Computed values

Mg3Cs3Br7Cl2 (space group C2/m); PBEsol+D3(BJ); CBM effective mass 0.38 m₀